Calculations on a rearranged form of amorphous Al2O3 with OH, after adsorbing 3.6 HF per nm² (1.11 nm² cell) with r2SCAN+rVV10 (remark: a rebuilt layer, which a real surface needn't reach; from a provisional projection; one patch of a glass that a learned potential made) yield a mean F-Al ICOHP for added F bonded to 1 Al of -6.90 eV and a mean F-Al bond order (ICOBI) for added F bonded to 1 Al of 0.54. With r2SCAN+rVV10, we obtain for AlN(10-10), with one F on each top Al and one H on each top N, after replacing 6.5 N per nm² by 3 F each (cell area 0.93 nm²) (remark: a rebuilt layer, which a real surface needn't reach; from a provisional projection) a mean F-Al ICOHP for added F bonded to 2 Al of -4.97 eV and a mean F-Al bond order (ICOBI) for added F bonded to 2 Al of 0.37. Calculations on initially bare Al(111), after adsorbing 3.6 F per nm² (0.83 nm² cell) with r2SCAN+rVV10 (remark: a rebuilt layer, which a real surface needn't reach; from a provisional projection) yield a mean F-Al ICOHP for added F bonded to 2 Al of -4.48 eV and a mean F-Al bond order (ICOBI) for added F bonded to 2 Al of 0.35.